DFT results

intermediate in the aqueous cleavage of the W-N bond of WO2(OH)-NHWO2OH (a cluster model of the oxidised surface of a nitride of W) by HF, 3 further explicit waters, etchant at 1 mol/L, a path on which the metal first binds the new group; at this point: with the bond whole and a new group other than water on the metal | ωB97M-V/SMD//B3LYP-D4 | W–N(leaving group) Wiberg bond index 0.26 | IAO charge on the central W atom 2.05 e | q_IAO(leaving N) -0.95 e | W–F Wiberg index for the newly created bond 0.13